DFT results

HSE gives Mg$_{8}$Ag$_{6}$AlGa (#139) a N(E) within ~0.4 eV of E$_{F}$ of 0.262 states/eV per atom.
HSE gives rutile SnO$_{2}$ (+2.25% shear strain between [110] and [001]) a mean nearest-neighbor separation of 2.055 Å, a minimum first-shell coordination distance d$_{min}$ of Sn of 2.049 Å and a d$_{max}$ from Sn to its first coordination shell of 2.076 Å.